Simulation summary

[r2SCAN] Zr2TaGa in Fm-3m, no. 225: net moment = 0.2 μB per atom
[r²SCAN+rVV10] Zn3In2Ge3Te9 in P3m1: density = 6.21 g/cm³, cohesive energy = 2.89 eV/atom, states at Fermi level = 0.31 per eV per atom
[HSE06] Al2SiO5 in Pnnm: calculated least direct gap = 6.83 eV [measured: band gap 9.2 eV (andalusite, 300 K, normal-incidence specular reflectance)]
[r2SCAN] Eu2Te4O11(001) slab in C2/c, no. 15: ionization potential = 5.6 eV